Calculated properties

Ba3 O9 Ti1 Zr2 in P-3m1, No. 164
functional: HISS
calculated width of the largest electronic gap close to EF: 4.812 eV
calculated highest occupied to lowest unoccupied eigenvalue gap: 4.812 eV

(100) Ge1 La1 Ni1 surface in P4/nmm, No. 129, 4.2 Å film
functional: r²SCAN
density of states within about 0.2 eV of the Fermi energy: 1.011 states/eV per atom

C1 Ge3 Sn2 in Cm, No. 8, neutral C self-interstitial (C_i), 30-atom cell
functional: AM05
density of states within about 0.4 eV of the Fermi energy: 0.186 states/eV per atom

iridium(IV) oxide in P42/mnm, No. 136
functional: GGA-PBEsol
a: 4.479 angstrom
c: 3.156 angstrom
D_calc: 11.76 g/cm3
mean nearest-neighbour distance: 1.955 angstrom
minimum interatomic distance: 1.955 angstrom
measured: a = 4.499, c = 3.146 Å (rutile), density 11.7 g/cm³ (tetragonal, 298 K)

ilmenite-type CuVO3 in R-3, No. 148, Bi-for-vanadium substitution (Bi_V), 1 in 8
functional: DD-r2SCANH
calculated width of the largest electronic gap close to EF: 0.267 eV
calculated highest occupied to lowest unoccupied eigenvalue gap: 0.000 eV
total magnetic moment per cell: 2 μB
largest single-site spin moment (m_max): 0.460 μB

Al1 Cu4, (110) thin film, about 12 Å thick ({210} on the underlying cubic axes)
functional: GGA-PBEsol
workfunction: 4.39 eV

(010) strontium sulphite surface in P21/m, No. 11, 5.3 Å film
functional: HSE06@PBE
ionization energy: 6.74 eV

Ga6 S2 Se1 Te3 in Cm, No. 8, 2D form, 1 layer
functional: HSE12s
remark: doubtful
ionization energy: 5.73 eV

Br2 Cl2 I2 Rb2 Te1 in C2/m, No. 12
functional: LAK
remark: doubtful
me*: 0.53 m0

Ga2 S1 Te1 in P-3m1, No. 164, 2D form, 1 layer
functional: LDA
calculated minimum vertical band gap: 0.808 eV

Bi2 Hg1 Sn1, (11-20) thin film, about 9 Å thick ({110} on the underlying cubic axes), with Zn for the outermost Hg
functional: r²SCAN
workfunction: 4.44 eV

(001) diyttrium tritelluride surface in Fddd, No. 70, 19.3 Å film
functional: r²SCAN
ionization energy: 5.14 eV